Computed values

## V_O in TiN(111)/a-HfO2/TiN(111) with 5.2×10¹⁴ cm⁻² extra O, 1.3 Å from the terminating plane of the electrode at interface 1, local bonding 1 Hf + 3 Ti, density per area 8.6×10¹³ cm⁻²
HSE06 hybrid DFT results
remark: one site in one model; the defect moves or rebonds away from this site; run without spin; not checked against measurements
E_f at the electrode's EF (O2 molecule reference): 5.39 eV
ΔE(O at this site → O interstitial inside the metal electrode), negative if downhill: 6.38 eV
scavenging energy for moving this site's O into an existing N vacancy in the electrode (negative = favourable): 0.98 eV
energy change on moving this site's O atom to the closer interface (negative if energetically favorable): -0.15 eV

## interstitial O in a TiN(001)/m-ZrO2(010)/TiN(001) stack with an excess of 5.5 O per nm², interface #2, 1.8 Å from the electrode's outermost atomic layer, 9.2×10¹³/cm²
HSE06 hybrid DFT results
remark: one site in one model; the defect moves or rebonds away from this site; includes a wider rearrangement of the stack; not checked against measurements
E_f at the electrode's EF (O2 molecule reference): -1.60 eV